| compound | method | shortest Mo(adsorbate)–Mo(surface) bond length [angstrom] | smallest bond length between C of the adsorbate and Mo of the surface [angstrom] | smallest bond length between I of the adsorbate and Mo of the surface [angstrom] | smallest bond length between O of the adsorbate and Mo of the surface [angstrom] | internal Mo-C bond length of the adsorbate [angstrom] | maximum C–H bond distance in the adsorbate [angstrom] |
|---|---|---|---|---|---|---|---|
| MoO2(CH3)I adsorbed on Mo(111) | rev-vdW-DF2 | 2.61 | 2.37 | 2.86 | 1.86 | 2.34 | 1.13 |